SnIr2Se3 (P21, monoclinic), temperature: 300 by Boltzmann equation in PET-MAD, on a structure that the potential relaxed and DFT didn't => proportion of lattice thermal conductivity due to interband phonon tunnelling at 300 K (Boltzmann transport, machine-learned interatomic potential) 1.18 %, relative weight of the four-phonon channel in the scattering of phonons that carry heat, from MLIP-based Boltzmann transport at 300 K 2.8 %, cutoff MFP giving half of the total lattice thermal conductivity at 300 K by the BTE with a machine-learned force field 75.3 nm, lattice thermal conductivity κa at 300 K (Boltzmann transport, ML potential) 9.17 W/m·K, κL along b at 300 K (BTE, MLIP) 8.59 W/m·K, lattice thermal conductivity along [001] at 300 K obtained by solving the BTE with MLIP force constants 9.36 W/m·K
CsLuO2 (P21/c, monoclinic), temperature: 300 by Boltzmann equation in PET-MAD, on a structure that the potential relaxed and DFT didn't => proportion of lattice thermal conductivity due to interband phonon tunnelling at 300 K (Boltzmann transport, machine-learned interatomic potential) 11.00 %, relative weight of the four-phonon channel in the scattering of phonons that carry heat, from MLIP-based Boltzmann transport at 300 K 7.0 %, cutoff MFP giving half of the total lattice thermal conductivity at 300 K by the BTE with a machine-learned force field 6.9 nm, lattice thermal conductivity κa at 300 K (Boltzmann transport, ML potential) 1.75 W/m·K, κL along b at 300 K (BTE, MLIP) 1.30 W/m·K, lattice thermal conductivity along [001] at 300 K obtained by solving the BTE with MLIP force constants 3.18 W/m·K
La3Al5O12 (Ia-3d), temperature: 300 by Boltzmann equation in PET-MAD, on a structure that the potential relaxed and DFT didn't => proportion of lattice thermal conductivity due to interband phonon tunnelling at 300 K (Boltzmann transport, machine-learned interatomic potential) 11.88 %, relative weight of the four-phonon channel in the scattering of phonons that carry heat, from MLIP-based Boltzmann transport at 300 K 2.1 %, cutoff MFP giving half of the total lattice thermal conductivity at 300 K by the BTE with a machine-learned force field 201.6 nm, lattice thermal conductivity κa at 300 K (Boltzmann transport, ML potential) 7.91 W/m·K, κL along b at 300 K (BTE, MLIP) 7.91 W/m·K, lattice thermal conductivity along [001] at 300 K obtained by solving the BTE with MLIP force constants 7.91 W/m·K
NaAlSi3As2 (R3m, rhombohedral), temperature: 300 by Boltzmann equation in PET-MAD, on a structure that the potential relaxed and DFT didn't => proportion of lattice thermal conductivity due to interband phonon tunnelling at 300 K (Boltzmann transport, machine-learned interatomic potential) 0.96 %, relative weight of the four-phonon channel in the scattering of phonons that carry heat, from MLIP-based Boltzmann transport at 300 K 11.9 %, cutoff MFP giving half of the total lattice thermal conductivity at 300 K by the BTE with a machine-learned force field 36.4 nm, lattice thermal conductivity κa at 300 K (Boltzmann transport, ML potential) 14.39 W/m·K, κL along b at 300 K (BTE, MLIP) 14.39 W/m·K, lattice thermal conductivity along [001] at 300 K obtained by solving the BTE with MLIP force constants 1.39 W/m·K